First-principles data

Ag2CuSiS4 [I-4], point defect Va_{Ag}^× (site 1 of 2), calculated in a cell of 32 atoms / r²SCAN (remark: doubtful: the average over energy may be far from the value at the Fermi level itself, and can even change the other way) / density of states within about 0.4 eV of the Fermi level: 0.622 states/eV per atom
Ti3CuAl8 [Imm2] / MS-PBEl / density of states within about 0.4 eV of the Fermi level: 0.433 states/eV per atom